DFT results

Task: estimate the HSE06 on r²SCAN geometries result for an O atom (bonded to 2 Ga and 1 Zn; 3.72 Å from the defect) at interstitial H (charge -1; as a hydroxyl; nearest metals Ga at 2.5 Å, In at 2.6 Å, Zn at 2.8 Å, Zn at 2.9 Å and In at 3.1 Å) in amorphous InGaZnO4 (remark: such values missed their lab check; a learned potential made the glass; it may ionize in a larger cell; metals trap two of the electrons, and in HSE06 such forms are almost never as stable as charge +1).
Answer: nuclear quadrupole coupling constant C_Q of ¹⁷O 4.85 MHz